near-interface C dangling bond with three Si back-bonds at SiO2/4H-SiC(1-100), 1.4 Å into the 4H-SiC from interface 2 | DFT-r2SCAN (remark: one site in one model; the same calculation in HSE06 failed its lab check) | defect level (0/-1) above EV of 4H-SiC 1.33 eV